Calculated properties

We ran DFT-r2SCAN on a Ga atom (bonded to 5 O; to 4 O without the defect; 2.26 Å from the defect) at interstitial H (charge -1; as a hydroxyl; nearest metals Ga at 2.3 Å, Ga at 2.3 Å, Zn at 2.8 Å, Zn at 3.0 Å and In at 3.0 Å) in a-In–Ga–Zn–O with cation ratio In:Ga:Zn = 1:2:1 (remark: not checked against measurements; a learned potential made the glass; metals trap two of the electrons, and in HSE06 such forms are almost never as stable as charge +1; includes a lasting rearrangement of the glass; without the cell's charged background, about 0.2 eV higher per unit of positive charge; with the core hole its sign may differ) and found that its initial-state Ga 1s binding-energy shift (relative to its element's mean in the defect-free film) is -0.42 eV and its initial-state Ga 1s binding-energy shift (relative to the same atom without the defect) is -0.34 eV.
We ran DFT-r2SCAN on a Ga atom (bonded to 5 O; to 4 O without the defect; 2.50 Å from the defect) at interstitial H (charge +1; as a hydroxyl; nearest metals Ga at 2.3 Å, Ga at 2.5 Å, Ga at 2.5 Å, Ga at 2.9 Å and Zn at 3.0 Å) in amorphous In-Ga-Zn oxide (In:Ga:Zn = 2:3:1) (remark: not checked against measurements; a learned potential made the glass; includes a lasting rearrangement of the glass; without the cell's charged background, about 0.2 eV higher per unit of positive charge; with the core hole its sign may differ) and found that its initial-state Ga 1s binding-energy shift (relative to its element's mean in the defect-free film) is 0.51 eV and its initial-state Ga 1s binding-energy shift (relative to the same atom without the defect) is 0.14 eV.
We ran DFT-r2SCAN on a Ga atom (bonded to 4 O; 3.01 Å from the defect) at an O vacancy holding one H (charge -1; as H on metal; the missing O was bonded to 1 In, 1 Ga and 2 Zn; nearest metals Zn at 1.9 Å, Zn at 2.0 Å, Ga at 2.2 Å, In at 2.2 Å and Ga at 3.4 Å) in a-In–Ga–Zn–O with cation ratio In:Ga:Zn = 1:4:1 (remark: not checked against measurements; a learned potential made the glass; metals trap two of the electrons, and in HSE06 such forms are almost never as stable as charge +1; includes a lasting rearrangement of the glass; without the cell's charged background, about 0.2 eV higher per unit of positive charge; with the core hole its sign may differ) and found that its initial-state Ga 1s binding-energy shift (relative to its element's mean in the defect-free film) is 0.10 eV and its initial-state Ga 1s binding-energy shift (relative to the same atom without the defect) is 0.12 eV.
We ran DFT-r2SCAN on a Ga atom (bonded to 6 O; to 5 O without the defect; 2.57 Å from the defect) at interstitial H (charge -1; as a hydroxyl; nearest metals Ga at 2.6 Å, In at 2.7 Å, Ga at 2.8 Å, Ga at 3.1 Å and Ga at 3.2 Å) in a-In-Ga-O (cation ratio In:Ga = 1:5) (remark: not checked against measurements; a learned potential made the glass; metals trap two of the electrons, and in HSE06 such forms are almost never as stable as charge +1; includes a lasting rearrangement of the glass; without the cell's charged background, about 0.2 eV higher per unit of positive charge; with the core hole its sign may differ) and found that its initial-state Ga 1s binding-energy shift (relative to its element's mean in the defect-free film) is -0.07 eV and its initial-state Ga 1s binding-energy shift (relative to the same atom without the defect) is -0.01 eV.
When a Ga atom (bonded to 4 O; 2.98 Å from the defect) at interstitial H (charge +1; as a hydroxyl; nearest metals Zn at 2.3 Å, Ga at 2.3 Å, Zn at 2.8 Å, Ga at 2.9 Å and Ga at 3.0 Å) in a-In–Ga–Zn–O with cation ratio In:Ga:Zn = 1:3:2 is calculated with DFT-r2SCAN (remark: not checked against measurements; a learned potential made the glass; includes a lasting rearrangement of the glass; without the cell's charged background, about 0.2 eV higher per unit of positive charge; with the core hole its sign may differ), the initial-state Ga 1s binding-energy shift (relative to its element's mean in the defect-free film) is 0.54 eV and the initial-state Ga 1s binding-energy shift (relative to the same atom without the defect) is 0.14 eV.
We ran DFT-r2SCAN on a Ga atom (bonded to 4 O; 3.19 Å from the defect) at an O vacancy holding one H (charge +1; as H on metal; the missing O was bonded to 2 Ga and 1 Zn; nearest metals Ga at 1.8 Å, Zn at 2.1 Å, Ga at 2.8 Å, Zn at 2.9 Å and Ga at 3.2 Å) in a-Ga-Zn-O (cation ratio Ga:Zn = 1:1) (remark: not checked against measurements; a learned potential made the glass; without the cell's charged background, about 0.2 eV higher per unit of positive charge; with the core hole its sign may differ) and found that its initial-state Ga 1s binding-energy shift (relative to its element's mean in the defect-free film) is 0.08 eV and its initial-state Ga 1s binding-energy shift (relative to the same atom without the defect) is 0.10 eV.
When a Ga atom (bonded to 4 O; 3.34 Å from the defect) at an O vacancy holding one H (charge +1; as H on metal; the missing O was bonded to 3 Ga; nearest metals Ga at 1.7 Å, Ga at 2.1 Å, Ga at 2.3 Å, Ga at 3.3 Å and Ga at 3.3 Å) in amorphous Ga2O3 is calculated with DFT-r2SCAN (remark: not checked against measurements; a learned potential made the glass; without the cell's charged background, about 0.2 eV higher per unit of positive charge; with the core hole its sign may differ), the initial-state Ga 1s binding-energy shift (relative to its element's mean in the defect-free film) is 0.05 eV and the initial-state Ga 1s binding-energy shift (relative to the same atom without the defect) is 0.04 eV.
When a Ga atom (neighbours O at 1.81, 1.82 and 1.84 Å; H at 1.59 Å; nearest metal Ga at 3.04 Å; 1.59 Å from the defect) at an O vacancy holding two H (charge 0; as two H on metals; the missing O was bonded to 3 Ga; nearest metals Ga at 1.7 Å, Ga at 1.9 Å, Ga at 2.0 Å, Ga at 3.2 Å and Zn at 3.2 Å) in a-Ga-Zn-O (cation ratio Ga:Zn = 5:1) is calculated with DFT-r2SCAN (remark: not checked against measurements; a learned potential made the glass; includes a lasting rearrangement of the glass; with the core hole its sign may differ), the initial-state Ga 1s binding-energy shift (relative to its element's mean in the defect-free film) is 0.33 eV and the initial-state Ga 1s binding-energy shift (relative to the same atom without the defect) is 0.23 eV.
We ran DFT-r2SCAN on a Ga atom (bonded to 4 O; 3.01 Å from the defect) at interstitial H (charge -1; as H on metal; nearest metals Ga at 1.6 Å, Ga at 2.0 Å, Ga at 2.9 Å, Ga at 3.0 Å and In at 3.1 Å) in a-In-Ga-O (cation ratio In:Ga = 1:2) (remark: not checked against measurements; a learned potential made the glass; usually not the lowest form at this charge; without the cell's charged background, about 0.2 eV higher per unit of positive charge; with the core hole its sign may differ) and found that its initial-state Ga 1s binding-energy shift (relative to its element's mean in the defect-free film) is -0.66 eV and its initial-state Ga 1s binding-energy shift (relative to the same atom without the defect) is -0.01 eV.